Crystal & Symmetry & System & Theory & Remark & Result \\
\hline
ordered In$_{0.8}$Ga$_{0.2}$P & No. 44 & uniaxial [001] strain of +3% & PET-OMat-S (machine-learned potential) & - & atomic volume 25.5 Å³ per atom \\
ZrSSe & - & sheet & HSE06 & doubtful & ionization energy 6.32 eV \\